First-principles data

| crystal | case | theory | remark | result |
|---|---|---|---|---|
| OH-terminated amorphous HfO$_2$ (6.7 OH nm⁻²) | surface O atom (bonded to 2 H and Hf; donating an H bond to Cl, donating an H bond to O; 1.2 Å below the adsorbate-free surface's top heavy atom) beside intact adsorbed BCl3, surface coverage 0.84 nm⁻² | r²SCAN ΔSCF on r²SCAN+rVV10 geometries | its lab check passed, but had no case like this; one small patch, and a learned potential made the glass; a bond of the surface opens | O 1s XPS binding energy referred to the vacuum level of the surface before adsorption and calibrated to a single measured peak 537.60 eV; O 1s core-level shift with respect to the substrate line 3.25 eV; initial-state O 1s chemical shift referenced to the substrate signal 1.73 eV; final-state relaxation term in BE(O 1s) − BE(substrate O 1s) 1.52 eV |
| OH-terminated amorphous Al$_2$O$_3$ (7.2 OH nm⁻²) | surface O atom (bonded to 2 Al, and to Ti of the adsorbate; accepting an H bond from O; 2.4 Å below the adsorbate-free surface's top heavy atom) beside intact adsorbed TiCl4, surface coverage 0.90 nm⁻² | r²SCAN ΔSCF on r²SCAN+rVV10 geometries | its lab check passed, but had no case like this; one small patch, and a learned potential made the glass; the surface is metastable, as it has a lower form | O 1s XPS binding energy referred to the vacuum level of the surface before adsorption and calibrated to a single measured peak 536.09 eV; O 1s core-level shift with respect to the substrate line 0.06 eV; initial-state O 1s chemical shift referenced to the substrate signal 0.37 eV; final-state relaxation term in BE(O 1s) − BE(substrate O 1s) -0.31 eV |
| OH-terminated α-cristobalite SiO$_2$(101) bearing 4.9 single Si–OH groups per square nanometer | O atom (in C6H20HfN3O3Sn; bonded to H and Sn; accepting an H bond from O) of the adsorbed product of the step Sn-O-H* + Hf(NMe2)4 → Sn-O-Hf(NMe2)3* + HNMe2 (earlier: SnCl4 binds at O-H and loses Cl as HCl, then H2O replaces the grafted group's Cl with OH, releasing HCl (three times)), surface coverage 0.61 nm⁻² | PBEsol ΔSCF on r²SCAN+rVV10 geometries | its lab check passed, but had no case like this; the product may have lower forms | O 1s XPS binding energy referred to the vacuum level of the surface before adsorption and calibrated to a single measured peak 537.66 eV; O 1s core-level shift with respect to the substrate line -0.28 eV |